AlIn3N2Sb2 (Cm)
functional: optB88-vdW
theoretical band-gap energy: 0.0 eV

BaCoS2O8 (C2/m)
functional: r2SCAN+rVV10
volume: 13 Å³/atom